{"compound": "YbGa2H2", "space_group": "P-3m1", "method": "r2SCAN", "absorption cross section per particle volume (C_abs/V) for a small sphere immersed in water, 400 to 700 nm [μm²/μm³]": 10, "absorption cross section per particle volume (C_abs/V) for a small sphere immersed in water, 700 to 1350 nm [μm²/μm³]": 5.8}